Simulation summary

CaPtP6 [C2/m]; LDA (remark: doubtful: it includes the strain energy of another functional's geometry); formation energy: -0.43 eV/atom
Co2AgSbTe4 [I-42m, #121]; PBEsol+DMFT; largest lasting moment of a d shell in the paramagnet: 1.065 μB; largest instantaneous moment of a d shell: 1.718 μB; mass enhancement of the quasiparticles: 2.425
C7H3AtN4 [P2_1, #4], P = 1.5 GPa; rVV10 (remark: doubtful); electron effective mass: 7.41 m_e
gray As [R-3m, #166]; PET-OMat-S+D3(BJ) (machine-learned potential) (remark: without LO-TO splitting); highest zone-center phonon: 249 cm-1 [experiment: highest zone-centre phonon 257 cm⁻¹ (A1g mode, crystalline arsenic, Raman)]